Computed values

orthorhombic Ga3 Rh3 Ti3 V2 W1 in Imm2 / r2SCAN / mean separation ⟨d⟩ between tungsten and its 8 closest neighbors: 2.660 Å
orthorhombic Co3 Mo1 Ti3 V3 W2 in Imm2 / r2SCAN / mean separation ⟨d⟩ between tungsten and its 8 closest neighbors: 2.606 Å